formula  space group  system  theory  mean outward shift of the defect site's first shell of neighbours [Å]  largest shift of a host atom [Å]
Y2VIr3  R-3m  neutral Y vacancy, 24-atom cell  r2SCAN  -0.043  0.614
Ga4B3As7  Cm  neutral As vacancy (site 6 of 7), 42-atom cell  r2SCAN  -0.623  2.542
Zr6AlC4  P21/m  neutral C vacancy (site 1 of 2), 44-atom cell  r2SCAN  0.075  0.121
Co4InMn  F-43m, #216  neutral point defect V_In, supercell of 24 atoms  r2SCAN  -0.047  0.112
GaPd5Y  P4/mmm, #123  neutral point defect V_Y, supercell of 28 atoms  r2SCAN  -0.080  0.091
Cd8S2Se5Te  Cm, #8  neutral point defect V_Se (site 2 of 5), supercell of 32 atoms  HSE06  -0.235  0.794
ordered Hf1.5Ti0.5Pd  P4mm, #99  neutral point defect V_Pd (13-fold site), supercell of 24 atoms  r2SCAN  -0.029  0.074
ZrSHCl  R3m  neutral Zr vacancy, 28-atom cell  r2SCAN+D3(BJ)  -1.274  1.850